DFT results

rev-vdW-DF2 on r2SCAN+rVV10 geometries predicts that one Cr atom on unsupported monolayer hexagonal BN containing a Stone-Wales defect (remark: not checked against measurements; the atom heals the defect; a trap on the path costs more to leave; from below, a trap on the path costs more to leave; the highest hop lies on one face, not in the crossing) has a through-sheet diffusion barrier from above, starting at the landing site of 0.48 eV and a bottom-to-top penetration barrier (Eb) from the as-landed adsorbed state of 0.60 eV.
HSE06+rVV10 on r2SCAN+rVV10 geometries predicts that one Ru adatom on free-standing 1L 1H-MoS₂ with one substitutional Nb (Nb_Mo) (remark: not checked against measurements; assumes that the spin changes freely) has an out-of-plane migration barrier through the layer from the landing site of 3.30 eV.